Calculated properties

Q: What does PBEsol on HSE06 geometries give for the (Li(Zn) + Zn(Ga)) complex in monoclinic InGaZnO₄ (indium gallium zinc oxide) [P2/m, No. 10] (Ga and Zn ordered in rows, charge -1, spin 1/2, about C1 symmetry, nucleus: O with 1 Li at 1.95 Å and 3 In at 2.12 to 2.14 Å, 2.81 Å from the atom with the most spin)?
A: The isotropic ¹⁷O hyperfine coupling a is -5.93 MHz, the axial ¹⁷O hyperfine coupling b (A∥ = a + 2b) is -9.51 MHz, the quadrupole coupling eQVzz/h of ¹⁷O is 2.53 MHz and the net spin on the atom (in its Voronoi cell) is 0.059 electrons.

Task: estimate the optB88-vdW//rev-vdW-DF2 result for Al(C₂H₅)₃/NiAl(110) (Al/Ni termination, acac precoverage 1.2 × 10¹⁴ cm⁻²) (1.64 nm² cell, acac: acetylacetonate) (remark: the same calculation in rev-vdW-DF2 missed its lab check on clean surfaces; the clean surface's cell may differ in width).
Answer: change in adsorption energy from the clean surface (positive if weaker) -0.16 eV

Task: estimate the r2SCAN meta-GGA result for substitutional S on the P site at the P-core 30° Shockley partial in cubic GaP (gallium phosphide) [F-43m, No. 216] (Burgers vector 1/6⟨112⟩, line along ⟨110⟩, glide plane (111), core structure: glide set, with its core atoms paired along the line, one defect per 15.4 Å of line).
Answer: distance from S to its nearest atom (in the bulk, charge +1) 2.45 Å and Löwdin charge of S (in the bulk, charge +1) -0.10 e

Task: estimate the result of a mean-field microkinetic model on RPBE//rev-vdW-DF2 (worse than guessing on published processes) for thermal AB-cycle ALD of RuAl (A = RuH₂(PF₃)₄, B = Al(C₂H₅)₃) on Al/Ru-terminated RuAl(110) (doses: 10 Pa for 2 s then 100 Pa for 10 s, with 5 s purges) (remark: this model missed its lab check; growth from the precursor alone may be false; no growth of RuAl, with solid C favoured; that may be false, as this functional puts deposition too far uphill; not yet steady).
Answer: net Al growth per cycle (400 °C) 0.073 atoms/nm² and net Ru growth per cycle (400 °C) 0.00 atoms/nm²

Q: What does HISS + transition-state theory with a kT/h prefactor give for a regular silicon–oxygen bond near the interface of SiO₂ on Si₀.₅Ge₀.₅(001) strained to silicon (0.6 Å into the Si0.5Ge0.5 from interface 1, total charge 0, reaction: Si-O + H2O → Si-OH + H-O) (remark: one path at one site in one model; not checked against measurements)?
A: The log10 of the zero-point-corrected forward rate per second (at 125 °C) is -7.0, the log10 of the zero-point-corrected forward rate per second (at 400 °C) is 1.3, the log10 of the zero-point-corrected reverse rate per second (at 125 °C) is 6.3 and the log10 of the zero-point-corrected reverse rate per second (at 400 °C) is 9.2.

Q: What does PBEsol + non-self-consistent spin-orbit coupling on rescaled r²SCAN geometries give for a free-standing 5.01 nm thick (100) film of Ir [Fm-3m] (26 atomic layers)?
A: The density of states at the Fermi level is 0.954 states/(eV atom).

Task: estimate the r²SCAN on r²SCAN+rVV10 geometries result for a surface Zn atom (bonded to 4 O, and to O of the adsorbate; 1.1 Å below the adsorbate-free surface's top heavy atom) beside adsorbed atomic O on hydroxylated wurtzite ZnO(0001), with 5.6 bridging OH per nm² (coverage 0.92 per nm²) (remark: the slab has an unscreened polarization field; a bond of the surface opens).
Answer: Bader charge of Zn (ground state) 1.33 e and Bader charge of Zn (with the core hole, counting its charge) 1.90 e

Q: What does r²SCAN + a Boltzmann size-effect model give for orthorhombic intermetallic LuCu₂ [Imma, No. 74] ((111) single crystal, transport along [1-10], fully diffuse surface scattering (p = 0)) (remark: not checked against measurements; its bulk resistivity comes from a calculation that missed its lab check)?
A: The thin-film resistivity at 295 K (5 nm thick) is 35.8 μΩ cm, the thin-film resistivity at 295 K (10 nm thick) is 27.2 μΩ cm and the thin-film resistivity at 295 K (20 nm thick) is 22.7 μΩ cm.